Simulation summary

When a sheet of ZrSnSe4 (#11) (2 layers) is calculated with HSE06+D3, the cleavage energy is 0.22 J/m2. When a sheet of Co2AsTe2 (#194) (3 layers) is calculated with r2SCAN+rVV10, the cleavage energy is 0.42 J/m2. When a sheet of CuNb2Se6 (#12) (2 layers) is calculated with r2SCAN+D3(BJ)-ATM, the cleavage energy is 0.33 J/m2. We ran rVV10 on a sheet of At2Br (#5) (3 layers) and found that its cleavage energy is 0.32 J/m2. When a sheet of NdTe3 (#63) (1 layer) is calculated with r2SCAN+D3(BJ) (remark: doubtful), the cleavage energy is 0.44 J/m2. When a sheet of Hf2Pt3S7Se3 (#8) (2 layers) is calculated with PET-OMat-S+D3(BJ) (machine-learned potential), the cleavage energy is 0.44 J/m2. We ran HSE06+D3 on a sheet of SiAsS (#2) (4 layers) (remark: doubtful: the cell may not be fully relaxed) and found that its cleavage energy is 0.22 J/m2. We ran rVV10 on a sheet of Ta2Se (#129) (3 layers) and found that its cleavage energy is 0.63 J/m2. We ran rev-vdW-DF2 on a sheet of NbSnS2Se2 (C2/m) (2 layers) and found that its cleavage energy is 0.34 J/m2. We ran r2SCAN+rVV10 on a sheet of InAlCl6 (C2) (2 layers) and found that its cleavage energy is 0.19 J/m2. When a sheet of Te2Se (#160) (4 layers) is calculated with MACE-MPA-0+D3(BJ) (machine-learned potential), the cleavage energy is 0.55 J/m2. When a sheet of GeP (#160) (4 layers) is calculated with rVV10, the cleavage energy is 0.42 J/m2.